| Crystal | Symmetry | Case | Theory | Remark | Result |
|---|---|---|---|---|---|
| LaSc3 | P-6m2 | - | DFT-r2SCAN | - | ΔEf 0.07 eV/atom |
| Au2In2Sb | P-3m1 | -4.5% axial strain along [11-20] at fixed cross-section | PET-OMAD-S (machine-learned potential) | without LO-TO splitting | highest Γ-point phonon frequency 156 1/cm |